First-principles data

According to r²SCAN, an O atom (bonded to 2 In and 2 Zn at 1.94 to 2.20 Å) in amorphous mixed oxide of indium, gallium and zinc in the atomic proportions 2:1:1 (melt-quench model no. 6, without defects) (remark: such values missed their lab check; a learned potential made the glass) has an oxygen-17 quadrupolar coupling C_Q of 0.93 MHz and an asymmetry parameter of the nuclear quadrupole interaction of 0.83. At the LAK on r2SCAN geometries level, an O atom (bonded to 1 In, 2 Ga and 1 Zn at 1.93 to 2.40 Å) in melt-quenched amorphous InGaZnO4 (quench rate 3 K/ps) (melt-quench model no. 4, without defects) (remark: such values missed their lab check; a learned potential made the glass) shows an oxygen-17 quadrupolar coupling C_Q of -2.52 MHz.